Simulation summary

Within HISS, a Ga dangling bond (backed by three N) near the interface of SiO2 on the polar faces of Al0.25Ga0.75N (0.6 Å into the Al0.25Ga0.75N from interface 1, the metal face, (0001), of Al0.25Ga0.75N against SiO2, total charge 0, reaction: among the atoms of Ga-H + HCl, a step that breaks Ga-O, Ga-H and Cl-H and forms Al-Cl and H-H) (remark: one path at one site in one model; an end point may not be fully relaxed; may include a change elsewhere in the stack; not checked against measurements) is found to have an energy of the initial state relative to the neutral passivated site alone and HCl in the gas of 0.84 eV.

Within r2SCAN+rVV10, a near-interface Si dangling bond with two O and one Si back-bonds at SiO2 on Si(110) (1.4 Å into the amorphous SiO2 from interface 1, total charge 0, reaction: Si-H + HCl → Si-Cl + H2) (remark: one path at one site in one model; not checked against measurements) is found to have an energy of the initial state relative to the neutral passivated site alone and HCl in the gas of 0.03 eV, an energy of the transition state relative to the neutral passivated site alone and HCl in the gas of 1.30 eV and a reaction energy from separated reactants to separated products of -0.64 eV.

Within HISS, a Ge dangling bond (backed by two Si and one Ge) near the interface of SiO2 on relaxed Si0.5Ge0.5(001) (0.5 Å into the Si0.5Ge0.5 from interface 2, total charge 0, reaction: Ge-H + HCl → Ge-Cl + H2) (remark: one path at one site in one model; the start differs between HSE06 and r2SCAN; not checked against measurements) is found to have an energy of the initial state relative to the neutral passivated site alone and HCl in the gas of 0.40 eV.